Computed values

When HoMn6Ge6 [P6/mmm] is calculated with phonons alone in PBEsol, with the spins held in order, at 300 K, the mean free path of conduction electrons at 300 K limited by lattice vibrations alone is 9.0 nm and the intrinsic (phonon-limited) resistivity ρ at 300 K is 72.08 micro-ohm cm.